Simulation summary

Within r2SCAN, RuNiZn2 [P4/mmm, #123] is found to have a calculated band-gap energy of 0.00 eV. Cs2Cd2SSe2 [C2/m] (+1% biaxial strain in the (100) plane) was studied in GW (G0W0 from r²SCAN), where its calculated band-gap energy equals 2.67 eV. ScIn2AlN4 [Amm2] (at 8 GPa) was studied in HSE06, where its calculated band-gap energy equals 2.55 eV. Within HSE06, Mo2NiRh [Cmmm, #65] is found to have a calculated band-gap energy of 0.00 eV. ScNi2Al [P4/mmm, #123] was studied in LDA, where its calculated band-gap energy equals 0.00 eV. Within HISS+SOC, Cu2TiSe3 [C2/m, #12] (with the lattice vectors of Cu2HfSe3) is found to have a calculated band-gap energy of 1.25 eV. Within sX-LDA, LuZr3 [Pmm2, #25] is found to have a calculated band-gap energy of 0.00 eV. Within HISS, ScZr2MgN [P4/mmm, #123] (ε_biax = +0.8% in the (001) plane) is found to have a calculated band-gap energy of 0.00 eV. Within LDA (VWN), HfPdSi [P-6m2, #187] is found to have a calculated band-gap energy of 0.00 eV. Within WC, Ca2AuGa [Fm-3m] is found to have a calculated band-gap energy of 0.00 eV. Ta3W2 [I4/mmm, #139] was studied in HSE06, where its calculated band-gap energy equals 0.00 eV. Within HISS, scheelite strontium tungsten oxide [I41/a, #88] (+1.5% [110] uniaxial strain) is found to have a calculated band-gap energy of 6.82 eV. Within DD-r²SCANH, CuGaC4N4 [P-43m, #215] is found to have a calculated band-gap energy of 6.57 eV. Within HISS+SOC, Si2GeSn [P3m1, #156] (ε_biax = -2% in the (10-10) plane) is found to have a calculated band-gap energy of 0.00 eV. Within v2-sregTM, Ga3AlPAs3 [R3m, #160] (pressure: 6 GPa) is found to have a calculated band-gap energy of 1.40 eV. La3Y3InGa2Ge3 [C2, #5] (ε_biax = +1.5% in the (001) plane) was studied in PBEsol, where its calculated band-gap energy equals 0.00 eV.